GGA-PBEsol predicts that beryllium diffusion along the Σ5 (310)[001] symmetric tilt grain boundary in fcc rhodium (remark: the same calculation in r2SCAN missed its lab check) has a Be_Rh–V_Rh pair migration barrier along [001] of 0.85 eV, a Be_Rh–V_Rh pair migration barrier along [1$\bar{3}$0] of 1.10 eV, an activation energy for migration of the Be interstitial or interstitialcy along [001] of 1.68 eV and an activation energy for migration of the Be interstitial or interstitialcy along [1$\bar{3}$0] of 1.73 eV.